First-principles data

crystal; symmetry; case; functional; result
AlB2-type tantalum diboride; -; uniaxially strained by -1.5% along [0001]; LDA; "density of states N(E) averaged over approximately EF ± 0.2 eV 0.316 states/eV per atom; ⟨vF⟩ 9.028 10⁵ m/s"
Nb3Co2NiSi3; P3m1; -1% uniaxial strain along [0001]; r²SCAN; "density of states N(E) averaged over approximately EF ± 0.2 eV 0.388 states/eV per atom; strain energy 1.050 meV/atom; σ (uniaxial, tension positive) -1.855 GPa"
Fe3 Hf1 Ni1 Pt1; Pmm2, #25; 2.5 GPa; GAM; "density of states N(E) averaged over approximately EF ± 0.2 eV 0.869 states/eV per atom; spin polarization near EF -49.83 %; maximum site-projected spin moment 2.908 Bohr magnetons"
Gd2BiO2; I4/mmm; +4.5% shear strain between [100] and [001]; PBEsol; "density of states N(E) averaged over approximately EF ± 0.2 eV 0.140 states/eV per atom; spin polarization near EF -10.86 %; maximum site-projected spin moment 6.829 Bohr magnetons; strain energy 3.315 meV/atom; τ_shear 1.167 GPa"
Cu3Se2; R32; -; OFR2; density of states N(E) averaged over approximately EF ± 0.2 eV 0.890 states/eV per atom
B1 Ga3 N3 Sb1; Cm, #8; 9 GPa; HSE06; density of states N(E) averaged over approximately EF ± 0.2 eV 0.170 states/eV per atom
N4 Nb1 Ti1 V2; P4/mmm, #123; -; LAK; density of states N(E) averaged over approximately EF ± 0.2 eV 0.694 states/eV per atom
Au3Ni4In2; C2/m; +2% biaxial strain in the (001) plane, other dimensions held; vdW-DF3-opt1; density of states N(E) averaged over approximately EF ± 0.2 eV 0.572 states/eV per atom
YHgPb; P63mc; -; OFR2; density of states N(E) averaged over approximately EF ± 0.2 eV 0.363 states/eV per atom
Ge1 V1 Zr1; I4/mmm, #139; -; r²SCAN; density of states N(E) averaged over approximately EF ± 0.2 eV 0.494 states/eV per atom
Mo1 N4 Ta2 W1; P3m1, #156; 8 GPa; r2SCAN-L; density of states N(E) averaged over approximately EF ± 0.2 eV 0.303 states/eV per atom
Al1 Au3 Pb4 Sr2; P-4m2, #115; -; vdW-DF3-opt1; density of states N(E) averaged over approximately EF ± 0.2 eV 0.384 states/eV per atom
Ga3 Ta2; P-1, #2; -; r2SCAN-L; density of states N(E) averaged over approximately EF ± 0.2 eV 0.402 states/eV per atom
Ba1 La1 N5 Ti2; P4/mmm, #123; in the unit cell of BaLaTi2O5; WC; density of states N(E) averaged over approximately EF ± 0.2 eV 0.608 states/eV per atom
N1 Si1 Y3; Cmcm, #63; +0.5% isotropic strain within the (001) plane; PBEsol; "density of states N(E) averaged over approximately EF ± 0.2 eV 0.912 states/eV per atom; strain energy 0.367 meV/atom; average in-plane stress (σxx + σyy)/2 (tensile > 0) 0.776 GPa"
TaRuCu4; F-43m; -; LDA; density of states N(E) averaged over approximately EF ± 0.2 eV 0.642 states/eV per atom